Task: estimate the HSE result for the (100) surface of LaZn4 (Cmcm) (6.2 Å film).
Answer: computed Eg 0.00 eV

Q: What does HSE give for the (11-20) surface of SrPbSe2 (R-3m) (6.5 Å film)?
A: The computed Eg is 0.97 eV.

Q: What does GGA-PBEsol give for Ti2Mo2Rh (I4/mmm)?
A: The min. optical phonon freq. at Γ (imag. as negative) is 125.6 cm-1.

Task: estimate the r2SCAN+D3(BJ) result for a two-dimensional structure of Ni3GaTe2 (#194) (1L).
Answer: average nearest-neighbor distance ⟨dNN⟩ 2.443 angstrom, geometric thickness (center to center of the outermost atoms) 4.984 angstrom and cell parameter a 3.939 angstrom